DFT results

According to HSE06 hybrid DFT, In4Co [I4/mmm] has a lowest q = 0 optical phonon frequency ν_opt (minus sign if imaginary) of 20.96 1/cm.

According to rVV10, Hf6TeSe3 [Amm2] (+1.5% biaxial strain in the (001) plane, other dimensions held) has a lowest q = 0 optical phonon frequency ν_opt (minus sign if imaginary) of 61.81 1/cm.

According to PET-OMat-S (machine-learned potential), CrMn2Ni [P4/mmm] has a lowest q = 0 optical phonon frequency ν_opt (minus sign if imaginary) of 164.5 1/cm.

According to PET-OMat-S (machine-learned potential), Zn7S3Te4 [Imm2] has a lowest q = 0 optical phonon frequency ν_opt (minus sign if imaginary) of 36.13 1/cm.

At the HISS+SOC level, CdInAlTe4 [I-4] (on the lattice of ZnInAlTe4) shows a lowest q = 0 optical phonon frequency ν_opt (minus sign if imaginary) of 53.31 1/cm.

At the PBE0-1/3 level, CsClF6 [R-3] shows a lowest q = 0 optical phonon frequency ν_opt (minus sign if imaginary) of -72.90 1/cm.

According to PET-OMat-S (machine-learned potential), MoCo8 [I4/mmm] has a lowest q = 0 optical phonon frequency ν_opt (minus sign if imaginary) of 147.4 1/cm.

At the GGA-PBEsol level, Ti7Mo [P4/mmm] shows a lowest q = 0 optical phonon frequency ν_opt (minus sign if imaginary) of -91.70 1/cm.

According to SevenNet-l3i5 (machine-learned potential), fluorite-type platinum dialuminide [Fm-3m] (+2.4% uniaxial strain along [111], other dimensions held) has a lowest q = 0 optical phonon frequency ν_opt (minus sign if imaginary) of 179.1 1/cm.

According to BLYP+D3(BJ), NaGaAs [C2/m] (at 6 GPa) has a lowest q = 0 optical phonon frequency ν_opt (minus sign if imaginary) of 85.74 1/cm.

At the r2SCAN meta-GGA level, SrMgAu2In2 [P-3m1] shows a lowest q = 0 optical phonon frequency ν_opt (minus sign if imaginary) of 44.55 1/cm.

At the r2SCAN meta-GGA level, ScAl4Sb5 [I-4] shows a lowest q = 0 optical phonon frequency ν_opt (minus sign if imaginary) of 66.88 1/cm.

According to HSEsol, Ti3Fe2Zn [P4/mmm] (at 5 GPa) has a lowest q = 0 optical phonon frequency ν_opt (minus sign if imaginary) of 122.3 1/cm.

According to GGA-PBEsol, ordered Cd0.6Zn0.4Te [R3m] (-1.5% uniaxial strain along [11-20]) has a lowest q = 0 optical phonon frequency ν_opt (minus sign if imaginary) of 21.82 1/cm.

At the GGA-PBEsol level, ordered TiSi0.5Ge0.5 [Pmmm] shows a lowest q = 0 optical phonon frequency ν_opt (minus sign if imaginary) of 90.57 1/cm.

At the MACE-MPA-0 (machine-learned potential) level, ordered Ba0.8Ca0.2Se [R-3m] (on the lattice of Ba4CaTe5) shows a lowest q = 0 optical phonon frequency ν_opt (minus sign if imaginary) of -26.24 1/cm.

According to r2SCAN meta-GGA, BaSr3SbBr5 [Imm2] (-1.6% biaxial strain in the (010) plane) has a lowest q = 0 optical phonon frequency ν_opt (minus sign if imaginary) of 38.41 1/cm, an average high-frequency dielectric constant of 3.915 and a directionally averaged long-wavelength refractive index of 1.979.

According to PET-OMat-S+D3(BJ) (machine-learned potential), Na2PtI6 [R-3] has a lowest q = 0 optical phonon frequency ν_opt (minus sign if imaginary) of 38.22 1/cm.

According to AM05, WAg5 [R32] has a lowest q = 0 optical phonon frequency ν_opt (minus sign if imaginary) of 69.08 1/cm.

According to rVV10, zirconium triselenide (ZrSe3) [P2_1/m] (-1.5% biaxial strain in the (001) plane) has a lowest q = 0 optical phonon frequency ν_opt (minus sign if imaginary) of 38.37 1/cm.

According to PET-MAD-S 1.6 (machine-learned potential), LaCu2B2C [I4/mmm] has a lowest q = 0 optical phonon frequency ν_opt (minus sign if imaginary) of 123.0 1/cm.

According to GGA-PBEsol, magnesium orthogermanate (Mg2GeO4) [Imma] has a lowest q = 0 optical phonon frequency ν_opt (minus sign if imaginary) of 151.3 1/cm.

At the rVV10 level, SbSeCl [P21/m] shows a lowest q = 0 optical phonon frequency ν_opt (minus sign if imaginary) of 49.92 1/cm.

According to vdW-DF2, magnesium germanium nitride (MgGeN2) [R-3m] has a lowest q = 0 optical phonon frequency ν_opt (minus sign if imaginary) of 122.6 1/cm.